Calculated properties

amorphous indium-gallium oxide (1:2 In:Ga), In atom (neighbours O at 2.05, 2.05, 2.07 and 2.16 Å; nearest metal Ga at 3.15 Å; 2.72 Å from the defect) at an O vacancy (charge +1; the missing O was bonded to 2 In and 1 Ga; nearest metals Ga at 1.9 Å, In at 2.7 Å, Ga at 3.0 Å, Ga at 3.2 Å and In at 3.2 Å) by DFT-r2SCAN (remark: a learned potential made the glass; it may ionize in a larger cell; this form is never the stable one in HSE06) -> net s spin on the atom (in its PAW sphere) 0.002 electrons, net p spin on the atom (in its PAW sphere) 0.000 electrons, net d spin on the atom (in its PAW sphere) 0.000 electrons
monoclinic HfO2, silicon–indium complex (Si_Hf–In_Hf), charge -1, C1 symmetry, local vibrational mode: the 2nd highest of 2, mainly a stretch of O-Si by DFT-r2SCAN (remark: may lie within the host's longitudinal optical band) -> share of the mode's kinetic energy (on an O 1.66 Å from the defect's Si) 0.55, share of the mode's kinetic energy (on the defect's Si) 0.23, share of the mode's kinetic energy (on an O 1.70 Å from the defect's Si) 0.08
amorphous InGaZnO4, O atom (of a hydroxyl; neighbours Zn at 1.98 Å (which has 4 O), In at 2.20 Å (6 O), In at 2.46 Å (6 O); H at 0.980 Å; 0.98 Å from the defect) at interstitial H (charge +1; as a hydroxyl; nearest metals Zn at 2.4 Å, In at 2.7 Å, In at 2.9 Å, Zn at 2.9 Å and In at 2.9 Å) by r2SCAN with half a core hole (remark: such values missed their lab check; a learned potential made the glass; includes a lasting rearrangement of the glass) -> shift of the onset of the O K-edge absorption (relative to the same atom without the defect) 1.78 eV, shift of the centroid of the O K-edge absorption (relative to the same atom without the defect) 1.23 eV
amorphous indium-gallium oxide (1:1 In:Ga), In atom (bonded to 6 O; 3.87 Å from the defect) at an O vacancy (charge +2; the missing O was bonded to 2 In and 1 Ga; nearest metals Ga at 2.5 Å, In at 2.5 Å, In at 2.6 Å, Ga at 2.7 Å and In at 3.4 Å) by DFT-r2SCAN (remark: not checked against measurements; a learned potential made the glass; without the cell's charged background, about 0.2 eV higher per unit of positive charge; with the core hole its sign may differ) -> initial-state In 1s binding-energy shift (relative to its element's mean in the defect-free film) 0.00 eV, initial-state In 1s binding-energy shift (relative to the same atom without the defect) -0.18 eV
4H-CSi [#186], hydrogen–phosphorus complex (H_i–P_Si), at a hexagonal (h) Si lattice site, total spin moment 1 μB in the +1 charge state and 0 μB in the 0 charge state, a metastable rather than ground state in the 0 charge state by DFT-r2SCAN (remark: one charge is never the lowest (negative U); such energies were too low in their lab check) -> vertical emission energy if radiative (electron capture at charge +1) 1.01 eV, vertical photoionization energy (electron release from charge 0) 2.08 eV, vertical emission energy if radiative (hole capture at charge 0) 0.53 eV, vertical photoionization energy (hole release from charge +1) 1.59 eV
gaseous Co(CO)(NO)(PF3), name: carbonyl(nitrosyl)(trifluorophosphine)cobalt by r2SCAN-D4//ωB97X-D3(BJ) (remark: not checked against measurements; an electronic state is unsure) -> anion vertical detachment energy 2.56 eV
gaseous Ir(Me-amd)2, name: bis(N,N'-dimethylacetamidinato)iridium by B2GP-PLYP-D3(BJ)//ωB97X-D3(BJ) (remark: not checked against measurements) -> vertical ionization energy 6.13 eV
a-In–Ga–Zn–O with cation ratio In:Ga:Zn = 4:2:3, O atom (bonded to 1 In and 3 Zn at 1.93 to 2.14 Å), defect-free, melt-quenched sample 6 by DFT-r2SCAN (remark: such values missed their lab check; a learned potential made the glass) -> quadrupole coupling C_Q of ¹⁷O -1.74 MHz, field-gradient asymmetry η 0.66
clean (001) surface of monoclinic WO3, ordered monolayer of the thiol C12H23F3S (R-SH → RS* + H*, R = 12,12,12-trifluorododecyl, H* on a surface anion), 2-molecule cell, 3.69 molecules/nm² by rev-vdW-DF2 (remark: this kind of calculation missed its lab check; protons moved, so the layer isn't quite the equation's product) -> monolayer thickness (from the uncoated surface's top atom to the molecules', not counting H) 12.1 Å
bcc Mo(110) / C11b MoSi2(110) junction, bottom-to-top order, 10:4 surface-cell match, maximum strain 0.7%, 4° twist between close-packed rows of successive crystals by LAK + Landauer transport (remark: the same calculation in r2SCAN missed its lab check on sharp joins of pure metals; an idealized interface; sensitive to the cell, as the crystal has few channels) -> specific resistance 10.3 fΩ m², mean electron reflection probability (incident from the lower Mo) 94.2 %, mean electron reflection probability (incident from the upper MoSi2) 38.1 %, Landauer conductance per area 0.06444 ×10¹⁵ S/m²
the gas-phase dissociative electron attachment e⁻ + Rh(EtCp) → Rh⁻ + EtCp by B2GP-PLYP-D3(BJ)//ωB97X-D3(BJ) (remark: not checked against measurements; an atom's spin-orbit lowering may be too small) -> thermochemical threshold energy at 0 K 2.21 eV
gas-phase dissociative electron attachment e⁻ + InCpCl2 → InCpCl + Cl⁻ by PBE0-D3(BJ)//ωB97X-D3(BJ) (remark: not checked against measurements) -> thermochemical threshold energy at 0 K 0.08 eV
gaseous SnF(OH)3, name: fluorotrihydroxotin by binary-encounter-Bethe (BEB) theory on Hartree-Fock orbitals with an ωB97M-V threshold (remark: not checked against measurements) -> electron-impact ionization rate coefficient (Maxwellian electrons, kT = 2 eV) 4.4e-17 m³/s, electron-impact ionization rate coefficient (Maxwellian electrons, kT = 3 eV) 6e-16 m³/s, electron-impact ionization rate coefficient (Maxwellian electrons, kT = 5 eV) 5.9e-15 m³/s, electron-impact ionization rate coefficient (Maxwellian electrons, kT = 10 eV) 4.2e-14 m³/s
initially clean NiAl(110) after adsorption of 8.7 I atoms per nm², reaction I(g) → I(surface), cell area 0.92 nm² by RPBE//r2SCAN+rVV10 (remark: r2SCAN+rVV10 missed its lab check; a rebuilt layer, which a real surface needn't reach) -> mean reaction energy (from zero up to this coverage) -1.76 eV
an isolated pair of neutral Tc and Hf atoms, lowest electronic state found, head-on collision, by centre-of-mass energy by scalar-relativistic CCSD(T) (remark: not checked against measurements; lacks spin-orbit coupling, which matters here) -> distance of closest approach (at 100 eV) 1.139 Å
Ta2C [P-3m1], Cu migration by the interstitial mechanism by PBEsol on r2SCAN geometries (remark: not checked against measurements) -> migration barrier (within the (001) plane) 3.29 eV, upper bound on the migration barrier (in all three dimensions) 4.44 eV, solution energy at the highest saddle (against bulk Cu) 7.33 eV
silicon dangling bond with three oxygen back bonds near the interface between SiO2 and Si(001) (model 2), 2.6 Å into the amorphous SiO2 from interface 1, total charge 0, reaction: Si-H + NH3 → Si-NH2 + H2 by r2SCAN+rVV10 (remark: one path at one site in one model; not checked against measurements) -> energy of the initial state relative to the neutral passivated site alone and NH3 in the gas -0.42 eV, energy of the transition state relative to the neutral passivated site alone and NH3 in the gas 1.74 eV, energy of the final state relative to the neutral passivated site alone and NH3 in the gas -0.61 eV
Si(100)-(2×1), with one H on each dimer atom, O atom (in COS; bonded to C) of reacted COS (inserted into a surface Si-Si bond), coverage 0.85 per nm² by PBEsol ΔSCF on r2SCAN+rVV10 geometries (remark: its lab check passed, but had no case like this; other products may be lower; less sure, as electrons probably drifted into a level that the hole pulls down) -> core-level O 1s binding energy (from the vacuum level of the adsorbate-free surface, calibrated to one measured line) 535.78 eV
reaction RhH(PF3)4(g) + SiH4(g) → RhSi(s) + 4 PF3(g) + 5/2 H2(g) by r2SCAN+rVV10//rev-vdW-DF2 (remark: this method missed its lab check, putting depositions too far uphill) -> electronic reaction energy 0.91 eV, reaction free energy with each gas at 1 bar (200 °C) -2.42 eV, reaction free energy with each gas at 1 bar (300 °C) -3.04 eV, reaction free energy with each gas at 1 bar (400 °C) -3.66 eV
rs-Al0.75Sc0.25N doped with 8.33 cation% Zn and 8.33 anion% O, fully relaxed Al32Sc12Zn4N44O4 supercell, one special quasi-random structure by DFT-r2SCAN (remark: the same calculation in r2SCAN+rVV10 missed its lab check) -> energy relative to the wurtzite phase 224.1 meV per formula unit
Ru(0001), with a quarter layer of O in hcp hollows (2×2), reacted ClF3 (split into Cl (on Ru) and 3 × F (on Ru)), coverage 0.99 per nm² by r2SCAN on r2SCAN+rVV10 geometries (remark: other products may be lower) -> work function with the adsorbate 6.27 eV
Cl substituting for Co at the coincidence interface of Si-terminated CoSi2(111) with Ta-terminated WC-type TaN(0001), one solute atom per 0.86 nm², with TaN strained -2.2% and -2.2% to fit a 7:12 surface-cell match at 10.9° rotation by DFT-r2SCAN (remark: not checked against measurements; an idealized interface, with no sites tried inside the TaN; the solute relaxes over 1 Å off that site) -> segregation energy from a substitutional site in bulk CoSi2 (negative if bound) (most stable site) -0.41 eV
gas-phase dissociative ionization e⁻ + InMe2(CF3) → InMe(CF3)⁺ + CH3 + 2 e⁻ by PBE0-D3(BJ)//ωB97X-D3(BJ) (remark: not checked against measurements) -> thermochemical threshold energy at 0 K 9.33 eV
freestanding (100)-oriented monoclinic Hf0.5Zr0.5O2 (P21/c) thin film with a thickness of 6 cation layers, layered Hf/Zr ordering, 3 adsorbed H2O per face, 27 Å² surface cell by HSE06 on r2SCAN+rVV10 geometries (remark: not checked against measurements) -> energy relative to the bulk monoclinic (P21/c) phase and free H2O at 0 K -72.1 meV per cation
aqueous cleavage of the Hf-O bond of Hf(OH)3-OZr(OH)3 (a cluster model of doped or mixed HfO2) by H3PO4, explicit solvation by 3 further H2O, 1 mol dm⁻³ etchant, mechanism in which the metal first coordinates the new ligand by ωB97M-V/SMD//B3LYP-D4 (remark: this method missed its lab check; includes the metal's uptake of water; the metal may hold too few waters; forms with a further bridge, which can be much lower, were left out) -> Gibbs energy of the reactant complex relative to the separated reactants (25 °C) -61.1 kJ/mol, Gibbs energy of the first transition state relative to the separated reactants (Hf-O forms, 25 °C) -59.4 kJ/mol, Gibbs energy of the first intermediate relative to the separated reactants (with the bond whole and a new group other than water on the metal, 25 °C) -122.6 kJ/mol, Gibbs energy of the second transition state relative to the separated reactants (H transfer, 25 °C) -98.6 kJ/mol, Gibbs energy of the second intermediate relative to the separated reactants (with the bond whole and a new group other than water on the metal, 25 °C) -127.7 kJ/mol, Gibbs energy of the third transition state relative to the separated reactants (Hf-O forms, 25 °C) -117.9 kJ/mol
amorphous Ga-Zn oxide (Ga:Zn = 1:2), O atom (bonded to 1 Ga and 2 Zn; 2.98 Å from the defect) at an O vacancy holding two H (charge +2; as one H on metal and a hydroxyl; the missing O was bonded to 2 Ga and 1 Zn; nearest metals Ga at 1.8 Å, Ga at 1.9 Å, Zn at 2.3 Å, Zn at 2.7 Å and Zn at 3.6 Å) by LAK on r2SCAN geometries (remark: such values missed their lab check; a learned potential made the glass) -> quadrupole coupling C_Q of ¹⁷O 4.06 MHz
isolated neutral Mg–Tl atom pair, lowest electronic state found, relative to the separated-atom limit by scalar-relativistic r2SCAN (remark: not checked against measurements; lacks spin-orbit coupling, which matters here) -> interaction energy (2.6 Å apart) -0.303 eV, interaction energy (2.8 Å apart) -0.469 eV
GaN, nitrogen self-interstitial (N_i), total magnetic moment 1 μB for q = 0 and 0 μB for q = -1 by DFT-HSE06 (remark: such barriers missed their lab check, and real ones can be far lower) -> classical capture barrier from the configuration-coordinate curves (electron capture at charge 0) 0.00 eV, Marcus capture barrier (electron capture at charge 0) 0.00 eV, classical capture barrier from the configuration-coordinate curves (hole capture at charge -1) 1.42 eV, Marcus capture barrier (hole capture at charge -1) 1.22 eV
Rh(C2H4)2Cp adsorbed on Rh(111) precovered with 12.7 H per nm², A = 1.57 nm² by rev-vdW-DF2 (remark: this method missed its lab check on clean surfaces) -> formation energy (against Rh(C2H4)2Cp(g)) -1.07 eV, change in adsorption energy from the clean surface (positive if weaker) 0.34 eV
SiO2 (amorphous, OH coverage 4.1 nm⁻²), reaction O-H* + WF6 → O-WF5* + HF (first ligand exchange), simulation cell of area 1.45 nm² by r2SCAN+rVV10 (remark: one patch of a glass that a learned potential made) -> highest occupied level of the slab (before the step, relative to vacuum) -8.14 eV, lowest unoccupied level of the slab (before the step, relative to vacuum) -1.94 eV, highest occupied level of the slab (after the step, with any gaseous product gone, relative to vacuum) -8.42 eV, lowest unoccupied level of the slab (after the step, with any gaseous product gone, relative to vacuum) -5.43 eV
surface reaction SiH3N(CH3)2(a) → N(CH3)2(a) + SiH3(a) on ZrSi2(021) terminated by Si (cell with c < a < b) by r2SCAN+rVV10//rev-vdW-DF2 (remark: the same calculation in rev-vdW-DF2 missed its lab check; the path may rise further; only an estimate, as no saddle converged) -> activation barrier from the adsorbed reactant 0.23 eV, energy of the transition state relative to the gas-phase reactant -0.99 eV
a proton bound to O at the 180° domain wall on (100) in polar orthorhombic (Pca21) ZrO2, with the tetragonal pattern reversed and the polar layers in register, charge +1, defect at (0.25, 0.75, 0.25) of the non-polar parent's cell, 3-fold O site, one defect per 51 Å² of wall, wall moving with oxygen crossing the cation plane by LDA on r2SCAN+rVV10 geometries (remark: not checked against measurements) -> barrier for the same area of wall without the defect 0.103 eV